Computed values

a reconstruction of the clean β-phase Si3N4 (0001) face, with 1.3 N removed per nm² and 3 F put in place of each (periodic surface cell, 1.50 nm² in area) was studied in HSE06//r2SCAN+rVV10 (remark: a rebuilt layer, which a real surface needn't reach), where its highest occupied level of the slab's upper half (relative to vacuum) equals -7.55 eV and its lowest unoccupied level of the slab's upper half (relative to vacuum) equals -3.42 eV.
Within rev-vdW-DF2, the reaction Mo(EtCp)* + O* → Mo(cyclo[C(CH2CH2)CHCHCHCH])* + OH* on Mo(110) (remark: this method missed its lab check) is found to have an activation barrier from the separately adsorbed reactants of 1.90 eV.